{"formula": "Cs5Fe4S9", "sg": "Immm", "xc": "r²SCAN", "ΔH_f [eV per atom]": -1.0}